{"compound": "gas-phase reaction Ti(MeCp)(NH2)3 → Ti(MeCp)(NH2)2 + NH2", "method": "a collision-limit estimate on PBE0-D3(BJ)", "remark": "not checked against measurements", "log10 of the upper-bound first-order rate constant (s⁻¹) in the high-pressure limit at 200 °C": -14.7, "log10 of the upper-bound first-order rate constant (s⁻¹) in the high-pressure limit at 300 °C": -9.0, "log10 of the upper-bound first-order rate constant (s⁻¹) in the high-pressure limit at 400 °C": -4.9}
{"compound": "gas-phase reaction BiBr2 → BiBr + Br", "method": "a collision-limit estimate on ωB97M(2)//PBE0-D3(BJ)", "remark": "not checked against measurements; spin-orbit coupling is treated only roughly", "log10 of the upper-bound first-order rate constant (s⁻¹) in the high-pressure limit at 200 °C": -8.1, "log10 of the upper-bound first-order rate constant (s⁻¹) in the high-pressure limit at 300 °C": -4.0, "log10 of the upper-bound first-order rate constant (s⁻¹) in the high-pressure limit at 400 °C": -1.2}